Crystal, Space group, Functional, Result
Ba4IrGa, "C2/c, #15", r²SCAN, Ga 4p orbital occupancy per atom 3.3; centroid of the occupied Ga 4p PDOS (E_F = 0) -0.67 eV
LaGaSe3, C2/m, r²SCAN+rVV10, 11 component of the elastic stiffness tensor in Voigt notation 81.4 GPa; 12 component of the elastic stiffness tensor in Voigt notation 37.5 GPa; 13 component of the elastic stiffness tensor in Voigt notation 42.6 GPa; 22 component of the elastic stiffness tensor in Voigt notation 101 GPa; 23 component of the elastic stiffness tensor in Voigt notation 44.5 GPa; 33 component of the elastic stiffness tensor in Voigt notation 77.1 GPa
TiMn3Ir2Al2, "P-4m2, #115", r²SCAN, compression modulus 154 GPa
Ni2ZnGa, P4/mmm, r²SCAN, mean Ni Bader volume 12.0 Å^3; mean Zn Bader volume 11.0 Å^3; mean Ga Bader volume 12.0 Å^3
C10H18BaN2O18, C2/m, r²SCAN+rVV10, Bader partial charge averaged over Ba sites 1.74 e; Bader partial charge averaged over C sites 1.46 e; Bader partial charge averaged over O sites -1.25 e; Bader partial charge averaged over N sites -1.17 e; Bader partial charge averaged over H sites 0.48 e
ScMgCoPt, "F-43m, #216", r²SCAN, Sc 3d orbital occupancy per atom 2.0; centroid of the occupied Sc 3d PDOS (E_F = 0) -2.31 eV; Co 3d orbital occupancy per atom 8.0; centroid of the occupied Co 3d PDOS (E_F = 0) -1.64 eV; Pt 5d orbital occupancy per atom 9.1; centroid of the occupied Pt 5d PDOS (E_F = 0) -3.65 eV
PtPb4, "P4/nbm, #125", r²SCAN, lead electric field gradient (V_zz) -10.2 ×10²¹ V/m²; asymmetry parameter η of the Pb EFG tensor 0.96
HfCo5Al4, "P4/mmm, #123", r²SCAN, hafnium electric field gradient (V_zz) 13.5 ×10²¹ V/m²; asymmetry parameter η of the Hf EFG tensor 0.38; absolute value of eQV_zz/h at the hafnium nucleus 1099 MHz; highest ν_NQR(Hf) 232 MHz